crystal & space group & case & functional & mean radial displacement of the defect's first coordination shell (positive outward) [Å] & greatest distance moved by any host atom [Å] \\
\hline
CrGaNi$_{14}$ & P4/mmm & neutral Ga antisite on the Ni site (Ga$_{\mathrm{Ni}}$) (site 2 of 5), 32-atom cell & r²SCAN & 0.028 & 0.034 \\
Ca$_2$Ga$_3$Pd$_4$Sn & P-4m2 & neutral Sn antisite on the Pd site (Sn$_{\mathrm{Pd}}$) (site 2 of 3), 30-atom cell & r²SCAN & 0.179 & 0.208 \\